{"formula": "thermal ALD of TiSi2 on Si/Ti-terminated C54-TiSi2(131) (axes a < b < c) from Ti(N(CH3)2)3Cp, then SiH4", "case": "doses: 10 Pa for 2 s then 100 Pa for 10 s, with 5 s purges", "xc": "a mean-field microkinetic model on r²SCAN+rVV10//rev-vdW-DF2 (worse than guessing on published processes)", "remark": "this model missed its lab check; the precursor already loosens a ligand as it lands; the model has no sink for the precursor's carbon, so any that stays limits growth; saturation is unsure, as dense layers rebuild the surface; no growth of TiSi2, with solid SiC favoured; that may be false, as this functional puts deposition too far uphill", "net Si GPC at 400 °C [atoms/nm²]": 0.00, "net Ti GPC at 400 °C [atoms/nm²]": 0.00}
{"formula": "thermal ALD TiSi (substrate: TiSi(210) with b < c < a, termination: Si, pulse order: TiCl4, SiH3CH3)", "case": "doses: 10 Pa for 2 s then 100 Pa for 10 s, with 5 s purges", "xc": "a mean-field microkinetic model on optB88-vdW//rev-vdW-DF2 (worse than guessing on published processes)", "remark": "this model missed its lab check; saturation is unsure, as dense layers rebuild the surface; no growth of TiSi, with solid C favoured; that may be false, as this functional puts deposition too far uphill", "net Si GPC at 400 °C [atoms/nm²]": 0.00, "net Ti GPC at 400 °C [atoms/nm²]": 0.00}